Computed values

Formula & Symmetry & Case & Theory & Remark & Result \\
\hline
Cs2PdSe2 & Immm & - & PET-OMAD-S (machine-learned potential) & - & lowest optical phonon at the zone centre (negative if imaginary) 47.45 cm⁻¹ \\
Ir$_3$Co$_4$Rh & P4mm, No. 99 & - & MACE-MPA-0 (machine-learned potential) & - & lowest optical phonon at the zone centre (negative if imaginary) 65.26 cm⁻¹ \\
Ba$_2$SH$_2$ & I4/mmm, No. 139 & - & PBEsol & - & lowest optical phonon at the zone centre (negative if imaginary) 69.97 cm⁻¹; mean electronic relative permittivity 5.187; onset of strong absorption (10 per μm) 3.054 eV; reflectance at 589 nm 19.33 %; refractive index at 589 nm 2.569; extinction coefficient at 589 nm 0.001 \\
NiCu$_6$ & R-3m, No. 166 & - & PET-OMat-S (machine-learned potential) & - & lowest optical phonon at the zone centre (negative if imaginary) 109.1 cm⁻¹ \\
NaLiLuSbS$_4$ & P2/m, No. 10 & - & PET-OMAD-S (machine-learned potential) & - & lowest optical phonon at the zone centre (negative if imaginary) 35.93 cm⁻¹ \\
InGa$_3$Al$_2$N$_6$ & C222, No. 21 & (001) in-plane biaxial strain of -3%, no out-of-plane cell relaxation & PBEsol & - & lowest optical phonon at the zone centre (negative if imaginary) 144.5 cm⁻¹; mean electronic relative permittivity 5.552; long-wavelength refractive index (mean over directions) 2.356 \\
CoNiB & Aem2 & - & PET-OMat-S (machine-learned potential) & - & lowest optical phonon at the zone centre (negative if imaginary) 123.1 cm⁻¹ \\
SbAlBP$_3$ & Imm2, No. 44 & - & MACE-MPA-0 (machine-learned potential) & doubtful: it relaxed to a cell whose proportions differ from the given one's by over 8% & lowest optical phonon at the zone centre (negative if imaginary) 54.64 cm⁻¹ \\
NiMo7 & P4/mmm & - & MACE-MPA-0 (machine-learned potential) & - & lowest optical phonon at the zone centre (negative if imaginary) 90.49 cm⁻¹ \\
Pt$_6$InAl & P4/mmm, No. 123 & - & PET-OMat-S (machine-learned potential) & - & lowest optical phonon at the zone centre (negative if imaginary) 64.01 cm⁻¹ \\
TiTaNiGe$_5$ & P4/mmm, No. 123 & - & HSE06 & - & lowest optical phonon at the zone centre (negative if imaginary) -113.5 cm⁻¹ \\
Mn$_2$Fe$_4$CoNi$_5$ & Pmm2, No. 25 & - & PBEsol & - & lowest optical phonon at the zone centre (negative if imaginary) 54.49 cm⁻¹ \\
RhCo$_2$CuAl$_4$ & R-3m, No. 166 & - & PET-OMat-S (machine-learned potential) & - & lowest optical phonon at the zone centre (negative if imaginary) 103.3 cm⁻¹ \\
ScPtAuAl & F-43m, No. 216 & - & HSE06 & - & lowest optical phonon at the zone centre (negative if imaginary) 46.96 cm⁻¹ \\
BaCd$_2$Al & Cmcm, No. 63 & - & MACE-MPA-0 (machine-learned potential) & - & lowest optical phonon at the zone centre (negative if imaginary) 32.73 cm⁻¹ \\
ZnAlGaSe$_2$Te$_2$ & C2, No. 5 & - & PBEsol & - & lowest optical phonon at the zone centre (negative if imaginary) 63.97 cm⁻¹; mean electronic relative permittivity 8.638; long-wavelength refractive index (mean over directions) 2.939 \\
AgRhGeS$_4$ & Imma, No. 74 & - & MACE-MPA-0 (machine-learned potential) & - & lowest optical phonon at the zone centre (negative if imaginary) 66.87 cm⁻¹ \\
Sr$_2$RuPd$_3$Ga$_4$ & P-4m2, No. 115 & - & PET-OMat-S (machine-learned potential) & - & lowest optical phonon at the zone centre (negative if imaginary) 53.47 cm⁻¹ \\
Sn2GeSi5 & Cmm2 & - & GFN1-xTB (tight binding) & - & lowest optical phonon at the zone centre (negative if imaginary) 50.77 cm⁻¹ \\
Sn4TeS7 & P3m1 & +3% biaxial strain in the (0001) plane & r2SCAN+D3(BJ) & - & lowest optical phonon at the zone centre (negative if imaginary) 68.47 cm⁻¹ \\
LaIr$_2$GeSi & I4mm, No. 107 & - & PET-OMat-S (machine-learned potential) & - & lowest optical phonon at the zone centre (negative if imaginary) 106.5 cm⁻¹ \\
Li$_2$TlGaSe$_2$Te$_2$ & P1, No. 1 & - & PET-OMAD-S (machine-learned potential) & - & lowest optical phonon at the zone centre (negative if imaginary) 29.14 cm⁻¹ \\
TaNbInB & P-3m1 & - & PBEsol & - & lowest optical phonon at the zone centre (negative if imaginary) 63.08 cm⁻¹ \\
PrScSb & I4/mmm & - & PET-OMat-S (machine-learned potential) & - & lowest optical phonon at the zone centre (negative if imaginary) 68.81 cm⁻¹ \\
Cu$_7$Ag$_2$ & P-31m, No. 162 & - & EAM (force field) & - & lowest optical phonon at the zone centre (negative if imaginary) 58.04 cm⁻¹ \\
V3InN & Pm-3m & - & PET-OMAD-S (machine-learned potential) & - & lowest optical phonon at the zone centre (negative if imaginary) 169.1 cm⁻¹ \\
Cs$_2$S$_4$U & I4/mmm, No. 139 & - & r2SCAN & - & lowest optical phonon at the zone centre (negative if imaginary) 49.92 cm⁻¹ \\
Co$_5$Ge & Cmmm, No. 65 & - & MACE-MPA-0 (machine-learned potential) & - & lowest optical phonon at the zone centre (negative if imaginary) 118.3 cm⁻¹ \\
TaPd$_2$Cu & I4/mmm, No. 139 & - & HSE06 & - & lowest optical phonon at the zone centre (negative if imaginary) 140.3 cm⁻¹ \\
Sc$_2$InGa$_2$N$_5$ & I4mm, No. 107 & - & PET-OMAD-S (machine-learned potential) & - & lowest optical phonon at the zone centre (negative if imaginary) -156.7 cm⁻¹ \\
NaLiNb$_2$S$_4$ & P-3m1, No. 164 & - & PET-OMat-S (machine-learned potential) & - & lowest optical phonon at the zone centre (negative if imaginary) 54.09 cm⁻¹ \\
C34H42N6NiS4 & P-1 & at 1 GPa & r2SCAN+D3(BJ) & - & lowest optical phonon at the zone centre (negative if imaginary) 38.94 cm⁻¹ \\